{"formula": "2H-WS₂", "case": "point defect Asᵢ", "xc": "HSE06", "distance from the As atom to its nearest neighbour, S (charge +2) [Å]": 2.46, "distance from the As atom to its nearest neighbour, S (charge +1) [Å]": 2.49, "distance from the As atom to its nearest neighbour, S (charge -1) [Å]": 2.05}
{"formula": "Zn₄SeS₃", "sg": "P4̄3m, no. 215", "case": "point defect As(Se), an ordered alloy", "xc": "DD-RSH-CAM", "distance from the As atom to its nearest neighbour, S (charge +3) [Å]": 2.28, "displacement of the As atom from the lattice site (charge +3) [Å]": 1.42, "distance from the As atom to its nearest neighbour, S (charge +2) [Å]": 2.27, "displacement of the As atom from the lattice site (charge +2) [Å]": 0.89, "distance from the As atom to its nearest neighbour, S (charge +1) [Å]": 2.36, "displacement of the As atom from the lattice site (charge +1) [Å]": 0.71}
{"formula": "zinc-blende CdS", "sg": "F-43m", "case": "interstitial As", "xc": "r2SCAN", "remark": "the guest may have taken a host atom's site", "distance from the As atom to its nearest neighbour, S (charge +3) [Å]": 2.30, "distance from the As atom to its nearest neighbour, S (charge -1) [Å]": 2.23}